Compound	System	Theory	Remark	Result
amorphous SiO2 with 4.1 OH/nm²	reaction OH* + Si(nBu)(OH)3 → C4H11O3Si* + H2O (Si(nBu)(OH)3 = butyltrihydroxysilane), cell footprint 1.45 nm², gas pressure set to 10 Pa	transition-state theory on r²SCAN+rVV10	this method missed its lab check on sticking probabilities; a higher saddle may lie on the way; one patch of a glass that a learned potential made; the adsorbed and transition states count from slightly different forms of the surface; the reference surface relaxed to a lower form; the slab has a lower form	log10 of the net rate per site in s⁻¹, ignoring competing reactions (150 °C) -3.1; log10 of the net rate per site in s⁻¹, ignoring competing reactions (250 °C) -3.3; log10 of the net rate per site in s⁻¹, ignoring competing reactions (350 °C) -3.4; log10 of the net rate per site in s⁻¹, ignoring competing reactions (450 °C) -3.6
disordered RuO2 layer on Ru(0001), with 3.8 OH per nm² (a model of ruthenium's native oxide)	reaction RuCpEt(CO)2 → Ru(C5H5)Et(CO)* + CO* (RuCpEt(CO)2 = dicarbonyl(cyclopentadienyl)(ethyl)ruthenium), A = 1.57 nm² per cell	r²SCAN+rVV10	one patch of a glass that a learned potential made	Bader charge of the reacting O atom at the transition state -0.96 e; Bader charge of the reacting C atom at the transition state 0.92 e
hydrogen-terminated silicon (110) surface with one H atom on each topmost Si	reaction Si-H* + Si3H8 → Si-SiH3* + SiH3(SiH3), cell footprint 1.25 nm², gas pressure set to 10 Pa	transition-state theory on ωB97M-V//r²SCAN+rVV10	r2SCAN+rVV10 missed its lab check on sticking probabilities	Arrhenius activation energy of the reaction from the adsorbed state (250 °C) 2.73 eV; log10 of the rate constant of the reaction from the adsorbed state in s⁻¹ (250 °C) -14.7; log10 of the reverse rate constant in s⁻¹ (250 °C) -15.0; log10 of the reaction probability per collision (250 °C) -27.7
clean (100) surface of TiN	reaction [C4H9S]* + CCTBA → [C4H9S]Co2(CO)5(C6H10)* + CO (CCTBA = dicobalt hexacarbonyl tert-butylacetylene) at a full inhibitor layer of butanethiol (bound by BuSH → C4H9S* + ½ H2; 5.6 per nm²), less one molecule per cell,, A = 1.78 nm² per cell	r²SCAN+rVV10	not checked against measurements; a structure isn't fully relaxed; from a constrained structure, not a true saddle; its electronic state is in doubt; the reference layer relaxed to a lower form	activation barrier (from the adsorbed state) 4.59 eV
bare Ru(0001)	reaction HfCl4 → HfCl3* + Cl* at a full inhibitor layer of 1,3-diisopropylimidazol-2-ylidene (bound by IiPr → C9H15N2* + ½ H2; 1.9 per nm²), 1.57 nm² cell, gas at 10 Pa	transition-state theory on r²SCAN+rVV10	not checked against measurements; an unconfirmed saddle; the inhibitors move aside, over an unknown barrier; with estimated vibrations	log10 of the net rate per site in s⁻¹, ignoring competing reactions (150 °C) -9.5; log10 of the net rate per site in s⁻¹, ignoring competing reactions (250 °C) -7.8; log10 of the net rate per site in s⁻¹, ignoring competing reactions (350 °C) -6.8
amorphous Al2O3 with 7.2 OH/nm²	reaction [C6H5N]H* + InMe3 → [C6H5N]InMe2* + CH4 (InMe3 = trimethylindium) at a full inhibitor layer of aniline (bound by aniline + OH* → C6H6N* + H2O; 4.5 per nm²), less one molecule per cell,, cell footprint 1.11 nm², gas pressure set to 10 Pa	transition-state theory on r²SCAN+rVV10	not checked against measurements; one patch of a glass that a learned potential made; the slab has a lower form; with estimated vibrations	log10 of the net rate per site in s⁻¹, ignoring competing reactions (150 °C) -5.6; log10 of the net rate per site in s⁻¹, ignoring competing reactions (250 °C) -4.8; log10 of the net rate per site in s⁻¹, ignoring competing reactions (350 °C) -4.3
hexagonal La2O3(0001) surface with a hydroxyl density of 10.0 OH/nm²	reaction Ru(tmm)(CO)3 → Ru(tmm)(CO)2* + CO (Ru(tmm)(CO)3 = tricarbonyl(trimethylenemethane)ruthenium) at a full inhibitor layer of butanethiol (bound by BuSH + OH* → C4H9S* + H2O; 5.8 per nm²), less one molecule per cell,, cell footprint 1.20 nm², gas pressure set to 10 Pa	transition-state theory on optB88-vdW//r²SCAN+rVV10	not checked against measurements; from a constrained structure, not a true saddle; the slab has a lower form; the surface has many forms, and lower ones may exist; with estimated vibrations	log10 of the rate constant of the reaction from the adsorbed state in s⁻¹ (250 °C) -24.9
amorphous HfO2 with 6.7 F per nm²	reaction F* + Hf(NEtMe)4 → NEtMe* + HfF(NEtMe)3 (Hf(NEtMe)4 = tetrakis(ethylmethylamido)hafnium), 1.19 nm² cell, gas at 10 Pa	transition-state theory on ωB97M-V//r²SCAN+rVV10	r2SCAN+rVV10 missed its lab check on sticking probabilities; a higher saddle may lie on the way; crowded by its periodic images; one patch of a glass that a learned potential made; the product can fall back, so it assumes a further step that takes 1 s; the slab has a lower form	log10 of the net rate per site in s⁻¹, ignoring competing reactions (150 °C) -4.3; log10 of the net rate per site in s⁻¹, ignoring competing reactions (250 °C) -2.1; log10 of the net rate per site in s⁻¹, ignoring competing reactions (350 °C) 1.8; log10 of the net rate per site in s⁻¹, ignoring competing reactions (450 °C) 3.9
amorphous Si3N4 with 4.3 NH2 and 4.3 NH per nm²	reaction [C8H17O3P]H* + HfCp(NMe2)3 → [C8H17O3P]Hf(C5H5)(NMe2)2* + HNMe2 (HfCp(NMe2)3 = (cyclopentadienyl)tris(dimethylamido)hafnium) at a full inhibitor layer of octylphosphonic acid (bound by OctPO3H2 + NH2* → PC8H18O3* + NH3; 4.3 per nm²), less one molecule per cell,, 1.16 nm² cell, gas at 10 Pa	transition-state theory on r²SCAN+rVV10	not checked against measurements; its edge-sharing tetrahedra may be unusually reactive; one patch of a glass that a learned potential made; the reference layer relaxed to a lower form; the slab has a lower form; with estimated vibrations	Arrhenius activation energy of the reaction from the adsorbed state (250 °C) 1.58 eV; log10 of the prefactor of the reaction from the adsorbed state in s⁻¹ (250 °C) 9.0; log10 of the rate constant of the reaction from the adsorbed state in s⁻¹ (250 °C) -6.2; log10 of the reverse rate constant in s⁻¹ (250 °C) -3.3; Arrhenius activation energy of desorption of the gaseous product (250 °C) 0.74 eV; log10 of the prefactor of desorption of the gaseous product in s⁻¹ (250 °C) 18.3
bare Cu(111)	HfCl4 adsorbed on a full inhibitor layer of pinacolborane (bound by HBpin → BC6H12O2* + ½ H2; 2.7 per nm²), 1.48 nm² cell, gas at 10 Pa	transition-state theory on rev-vdW-DF2//r²SCAN+rVV10	not checked against measurements; with estimated vibrations	log10 of the equilibrium fractional coverage by the intact molecule, ignoring reactions (250 °C) -10.6
bare β-Mo2N(001)	tetrakis(dimethylamido)hafnium adsorbed, A = 1.44 nm² per cell	r²SCAN+rVV10	r2SCAN+rVV10's magnetism here may be an artefact; the slab has a lower form	shortest distance from the molecule's Hf to the surface's N 2.29 Å; shortest distance from the molecule's N to the surface's Mo 2.25 Å; elongation of the molecule's most stretched Hf-N bond on adsorption 9 %; net Bader charge of the adsorbed molecule -0.24 e
bare tungsten(110)	reaction Hf(NO3)4 → HfN4O12* (with its ring open) at a full inhibitor layer of aniline (bound by aniline → C6H6N* + ½ H2; 2.7 per nm²), cell footprint 1.48 nm², gas pressure set to 10 Pa	transition-state theory on r²SCAN+rVV10	not checked against measurements; from a constrained structure, not a true saddle; the adsorbed precursor is ionized, so this holds only at about one per cell; the inhibitors move aside, over an unknown barrier; with estimated vibrations	log10 of the net rate per site in s⁻¹, ignoring competing reactions (150 °C) 4.1; log10 of the net rate per site in s⁻¹, ignoring competing reactions (250 °C) 4.0; log10 of the net rate per site in s⁻¹, ignoring competing reactions (350 °C) 4.0